* cubic OsLaRa2O6 in Fm-3m, (001) plane strained biaxially by +3%, remaining dimensions unchanged: PBEsol calculated band gap 0.00 eV
* A15 V3Au in Pm-3n, +1.5% biaxial strain in the (111) plane: PBEsol calculated band gap 0.00 eV [experiment: unstrained V3Au (A15, Pm-3n): band gap 0 eV (a metal, no gap)]